Calculations on interstitial H in Sr3TeO6 (P21/c) with derived from HSE06, and from the study of a defect (r2SCAN, against HSE06's band edges) yield a formation energy of H⁺ with the Fermi level at the H donor level of 2.22 eV.

Calculations on Nb2Mo3Ni7P11S2 (P3m1) with r²SCAN yield a decomposition energy (negative if stable) of 28 meV per atom, an E_coh of 4.89 eV per atom and a density of states at the Fermi level of 0.36 per eV per atom.

With GGA-PBEsol, we obtain for the (001) surface of Zr6AgAu2 (Fmmm) a workfunction of 4.44 eV.

Calculations on the (111) surface of Sc2WAl3 (P4/mmm) with r²SCAN yield a specific surface energy of 1.54 J/m2.

Calculations on Ga2Ta3W3N9 (P31m) with r²SCAN yield an enthalpy of formation of -0.64 eV per atom.

Calculations on KCa6O6(O2) (P2_1/m) with r²SCAN (remark: the magnetic order is undecided) yield a maximum local magnetic moment of 0.34 μ_B, a μ_0M_s of 0.05 T and an E(lowest non-FM order) − E(FM) of -1 meV per magnetic atom.

Calculations on LiAs5O12 (Pm) with HSE yield a calculated band gap with SOC of 4.38 eV.

Calculations on the point defect S_Cl in Tl6Cd2Br3Cl7 (Cm) with r2SCAN+rVV10, against HSE06's band edges yield an acceptor transition level of the dopant relative to the valence-band maximum of 0.40 eV and a deepest defect level measured from the nearest band edge of 0.40 eV.

Calculations on TiSeS (Imma) with r²SCAN yield a net spin moment of 0.00 μB per atom.

With r2SCAN+U, we obtain for the point defect V_O^{0} in Li3FeAl2O6 (Pna2_1) a change in total supercell magnetisation on introducing a vacancy of 0.00 μ_B.

With r²SCAN, we obtain for Ba2Ca3B2C3N4 (Fmmm) a volume per atom of 15.8 Å3/atom.

With r²SCAN, we obtain for Sc3SbSe2 (C2/c) a compression modulus of 79 GPa.

Calculations on Cd2SF2 (P-3m1) with r2SCAN+rVV10 yield an enthalpy of formation of -1.80 eV per atom.

Calculations on the (10-10) facet of Sc2ZrRe5 (R-3m) with r²SCAN yield a specific surface energy of 2.85 J/m2.

Calculations on BaFeSi3O9 (Cc) with r2SCAN+U yield a net spin moment of 0.29 μB per atom.

Calculations on CuIn2Ga2O7 (P6_3/mmc) with r²SCAN yield a ρ of 6.42 g/cc, a decomposition energy (negative if stable) of 156 meV per atom, an E_coh of 4.47 eV per atom and a density of states at the Fermi level of 0.05 per eV per atom.

Calculations on Hf3ZrSi4O16 (P-4m2) with r²SCAN yield a net spin moment of 0.00 μB per atom.

Calculations on the (100) facet of spinel zinc gallate (slab: large) with learned potential, on a structure that it relaxed and DFT didn't yield an E_ads of H2O (MLIP energy and geometry, no DFT relaxation) of -1.55 eV, an E_ads of NH3 (MLIP energy and geometry, no DFT relaxation) of -1.67 eV and an E_ads(H2O) − E_ads(NH3) (MLIP energies, MLIP-relaxed geometry, no DFT relaxation) of 0.12 eV.

With r²SCAN, we obtain for the (10-11) surface of Pb3As2S8 (R-3c) a specific surface energy of 0.22 J/m2.

With r²SCAN, we obtain for Ba3Ir2O9 (P6_3/mmc) a volume per atom of 15.0 Å3/atom.

Calculations on MgAl4As4Te (Pmn2_1) with HSE yield a calculated E_gap of 1.97 eV.

With r²SCAN, we obtain for LaMn7Pt24 (Pm-3m) a shear modulus G of 74 GPa and a modulus of elasticity in tension of 198 GPa.

Calculations on Mg30CdFeO32 (P4/mmm) with r2SCAN+U yield an enthalpy of formation of -2.93 eV per atom.

With r²SCAN, we obtain for Sb4B3N3 (P321) a volume per atom of 21.2 Å3/atom.

With HSE, we obtain for silicon monotelluride (SiTe) (P2_1/c) a calculated E_gap of 0.53 eV. In experiments on SiTe (amorphous), the optical gap is 1.24 eV (mobility edge to mobility edge transition, pump-probe reflectivity).

With r2SCAN+rVV10, we obtain for Sc15N17 (P4/nmm) an enthalpy of formation of -2.10 eV per atom.

With r2SCAN+rVV10, we obtain for GeTeSe (I2_12_12_1) a net spin moment of 0.00 μB per atom.

With r²SCAN, we obtain for Hf9Ta7N24 (R-3) a shear modulus G of 118 GPa and a modulus of elasticity in tension of 307 GPa.

Calculations on NbVB3 (Cmcm) with r²SCAN yield a compression modulus of 292 GPa.

Calculations on ScPaHf23Si7O64 (P1) with r²SCAN yield an enthalpy of formation of -3.61 eV per atom.

With r²SCAN, we obtain for RbLiMg2Al2V4Si16O48 (P-1) a net spin moment of 0.00 μB per atom.

With r2SCAN+rVV10, we obtain for Sn5Te6 (R-3m) a calculated E_gap of 0.00 eV.